Computed values

Within r²SCAN, Ge5Se6 [C2/m, no. 12] is found to have a nearest neighbours (Ge–Se) of 2.61 Å.